Computed values

Calculations on TaCoAl₅ (P4/mmm) with optB88-vdW yield an electronic density of states near the Fermi level (within about 0.2 eV) of 0.495 states/eV per atom.